Computed values

* 4-cation-layer unsupported (110) slab of polar Pmn2_1 HfO2, indexed with a = 3.4 Å, b = 5.1 Å, c = 3.8 Å, no adsorbates: r2SCAN+rVV10 (remark: not checked against measurements) mean cation–O bond length for 2-coordinate O at the surface 2.03 angstrom, mean QTAIM charge of surface O with 2 nearest-neighbour cations -1.29 e, mean cation–O bond length for 3-coordinate O at the surface 2.14 angstrom, mean QTAIM charge of surface O with 3 nearest-neighbour cations -1.34 e, mean cation–O bond length for 4-coordinate O at the surface 2.19 angstrom, mean QTAIM charge of surface O with 4 nearest-neighbour cations -1.34 e